oxygen vacancy with incorporated hydrogen near the interface of amorphous SiO2 on amorphous InGaZnO4, model 2, within non-crystalline InGaZnO4, 1.3 Å from interface no. 2 by r2SCAN meta-GGA (remark: one site in one model; a lower structure may be missing; the passivant doesn't stay bonded at the defect; its depth differs with its charge; not checked against measurements) → binding energy of H relative to a free H atom (positive if bound), Fermi level at the VBM of amorphous InGaZnO4 5.20 eV, H binding energy with EF at midgap of a-InGaZnO4 (free-atom reference, positive = bound) 4.44 eV, binding energy Eb referenced to an isolated H atom, positive for a bound state, for the Fermi level at the conduction band minimum of amorphous InGaZnO4 3.69 eV
W on Ga's site with added H near the interface of amorphous Al2O3 on amorphous InGaZnO4, 2.4 Å into the amorphous InGaZnO4 from interface 1 by HSE06 hybrid DFT (remark: one site in one model; not checked against measurements) → binding energy of H relative to a free H atom (positive if bound), Fermi level at the VBM of amorphous InGaZnO4 5.50 eV, H binding energy with EF at midgap of a-InGaZnO4 (free-atom reference, positive = bound) 4.19 eV, binding energy Eb referenced to an isolated H atom, positive for a bound state, for the Fermi level at the conduction band minimum of amorphous InGaZnO4 2.88 eV
Si on In's site with added H near the interface of amorphous HfO2 on amorphous In3GaZn2O8, 3.3 Å into the amorphous In3GaZn2O8 from interface 1 by HSE06 hybrid DFT (remark: one site in one model; not checked against measurements) → binding energy of H relative to a free H atom (positive if bound), Fermi level at the VBM of amorphous In3GaZn2O8 5.03 eV, H binding energy with EF at midgap of a-In3GaZn2O8 (free-atom reference, positive = bound) 3.90 eV, binding energy Eb referenced to an isolated H atom, positive for a bound state, for the Fermi level at the conduction band minimum of amorphous In3GaZn2O8 2.77 eV
missing O atom with H added, near the boundary of amorphous HfO2 on amorphous InGaZn4O7, within non-crystalline InGaZn4O7, 1.8 Å from interface no. 1 by HSE06 hybrid DFT (remark: one site in one model; a lower structure may be missing; the passivant doesn't stay bonded at the defect; not checked against measurements) → binding energy of H relative to a free H atom (positive if bound), Fermi level at the VBM of amorphous InGaZn4O7 5.18 eV, H binding energy with EF at midgap of a-InGaZn4O7 (free-atom reference, positive = bound) 3.95 eV, binding energy Eb referenced to an isolated H atom, positive for a bound state, for the Fermi level at the conduction band minimum of amorphous InGaZn4O7 2.71 eV
missing O atom with H added, near the boundary of amorphous Al2O3 on amorphous InGaZn4O7, within non-crystalline InGaZn4O7, 2.2 Å from interface no. 1 by HISS (remark: one site in one model; a lower structure may be missing; the passivant doesn't stay bonded at the defect; includes a wider rearrangement of the stack; its depth differs with its charge; not checked against measurements) → binding energy of H relative to a free H atom (positive if bound), Fermi level at the VBM of amorphous InGaZn4O7 5.20 eV, H binding energy with EF at midgap of a-InGaZn4O7 (free-atom reference, positive = bound) 3.50 eV
Si vacancy with added H near the interface of SiO2 on the polar faces of 4H-SiC, in the 4H-SiC, 3.2 Å away from interface 1 with SiO2, Si face (0001) by HSE06 hybrid DFT (remark: one site in one model; the defect moves or rebonds away from this site; a broken-symmetry spin state; not checked against measurements) → binding energy of H relative to a free H atom (positive if bound), charge state 0 before and after binding 4.14 eV